DFT results

orthorhombic Pb2BiTaO6 [Amm2, no. 38], +2.4% biaxial (001) strain at constant perpendicular cell length / SevenNet-0 (machine-learned potential) / E_strain: 9.600 meV atom⁻¹ / average in-plane normal stress (+ tensile, − compressive): 3.471 GPa
tetragonal Pb2HfZrO6 [I4mm, no. 107], (110) biaxial strain, ε = +2% / DFT (r2SCAN) / E_strain: 8.588 meV atom⁻¹ / average in-plane normal stress (+ tensile, − compressive): 4.736 GPa
beta-InSe [P63/mmc], +0.5% biaxial strain in the (0001) plane / MACE-MPA-0+D3(BJ) (machine-learned potential) / E_strain: 0.405 meV atom⁻¹ / average in-plane normal stress (+ tensile, − compressive): 0.420 GPa
BaCaTi2O6 [P4/mmm], +1.6% uniaxial strain along [110] / DFT (r2SCAN) / E_strain: 2.656 meV atom⁻¹ / longitudinal stress in uniaxial tension (+) or compression (−): 4.644 GPa
tetragonal Ba2SnTiO6 [P4/mmm, no. 123], (001) biaxial strain, ε = +1.6% / DFT (r2SCAN) / E_strain: 6.848 meV atom⁻¹ / average in-plane normal stress (+ tensile, − compressive): 4.953 GPa
cubic CdZnIn4O8 [F-43m, no. 216], (110) biaxial strain, ε = +1% / MACE-MPA-0 (machine-learned potential) / E_strain: 1.868 meV atom⁻¹ / average in-plane normal stress (+ tensile, − compressive): 2.127 GPa
α-alane (AlH3), -2.25% biaxial (10-10) strain at constant perpendicular cell length / PET-OMAD-S (machine-learned potential) / E_strain: 2.845 meV atom⁻¹ / average in-plane normal stress (+ tensile, − compressive): -2.784 GPa
ceria (CeO2) [Fm-3m], +4.5% shear strain between [110] and [001] / PET-OMat-S (machine-learned potential) / E_strain: 4.272 meV atom⁻¹ / shear component of the stress tensor: 2.207 GPa